DFT results

When gaseous ZrF2(NH2) (name: amidodifluorozirconium) is calculated with ωB97M-V//ωB97X-D3(BJ), the Zr 5s share of the extra electron's orbital in the relaxed anion is 50 %, the Zr 4d share of the extra electron's orbital in the relaxed anion is 44 %, the share of the extra electron's orbital in the relaxed anion that lies outside the free atoms' occupied shells is 6 % and the root-mean-square radius of the extra electron's orbital in the relaxed anion is 2.3 Å.